Simulation summary

Calculations on a Ga atom (bonded to 4 O at 1.81 to 1.88 Å) in amorphous InGaZnO₄ (pristine structure from quench run 8) with LAK on r2SCAN geometries (remark: such values missed their lab check; a learned potential made the glass) yield a nuclear quadrupole coupling constant C_Q of ⁷¹Ga of -14.3 MHz.